Simulation summary

Ga9In2Sr3 [Immm] was studied in r²SCAN, where its mean Bader effective charge QB of Sr equals 1.33 e, its mean Bader effective charge QB of In equals -0.15 e and its mean Bader effective charge QB of Ga equals -0.41 e.
Within r²SCAN+rVV10, Ba6FNSn2 [Fm-3m] is found to have a mean Bader effective charge QB of Ba of 1.18 e, a mean Bader effective charge QB of Sn of -2.17 e, a mean Bader effective charge QB of N of -1.86 e and a mean Bader effective charge QB of F of -0.90 e.
Within r²SCAN, CaMgZn [Pbcm] is found to have a mean Bader effective charge QB of Ca of 1.31 e, a mean Bader effective charge QB of Mg of 1.03 e and a mean Bader effective charge QB of Zn of -2.34 e.
GaIn4RhSc [P4/mmm] was studied in r²SCAN, where its mean Bader effective charge QB of Sc equals 1.40 e, its mean Bader effective charge QB of Rh equals -1.00 e, its mean Bader effective charge QB of In equals 0.05 e and its mean Bader effective charge QB of Ga equals -0.59 e.
Within r²SCAN+U, F6KPu [P-31c] is found to have a mean Bader effective charge QB of K of 0.93 e, a mean Bader effective charge QB of Pu of 2.98 e and a mean Bader effective charge QB of F of -0.65 e.
Within r²SCAN, La4Si3Sn [Cm] is found to have a mean Bader effective charge QB of La of 1.24 e, a mean Bader effective charge QB of Sn of -1.11 e and a mean Bader effective charge QB of Si of -1.28 e.
Ir2Ti3V [P-3m1] was studied in r²SCAN, where its mean Bader effective charge QB of Ti equals 1.37 e, its mean Bader effective charge QB of V equals 0.31 e and its mean Bader effective charge QB of Ir equals -2.21 e.
Within r²SCAN, CuMg2Pd6 [P42/mnm] is found to have a mean Bader effective charge QB of Mg of 1.60 e, a mean Bader effective charge QB of Pd of -0.55 e and a mean Bader effective charge QB of Cu of 0.10 e.
Within r²SCAN+rVV10, Tl2TiS4 [Pbca] is found to have a mean Bader effective charge QB of Tl of 0.66 e, a mean Bader effective charge QB of Ti of 1.83 e and a mean Bader effective charge QB of S of -0.79 e.
BiTeO4 [Cc] was studied in r²SCAN, where its mean Bader effective charge QB of Bi equals 2.06 e, its mean Bader effective charge QB of Te equals 2.92 e and its mean Bader effective charge QB of O equals -1.24 e.
Si3SrY [Cmcm] was studied in r²SCAN, where its mean Bader effective charge QB of Sr equals 1.29 e, its mean Bader effective charge QB of Y equals 1.53 e and its mean Bader effective charge QB of Si equals -0.94 e.
BiF7Sr [P21/m] was studied in r²SCAN, where its mean Bader effective charge QB of Sr equals 1.78 e, its mean Bader effective charge QB of Bi equals 3.04 e and its mean Bader effective charge QB of F equals -0.69 e.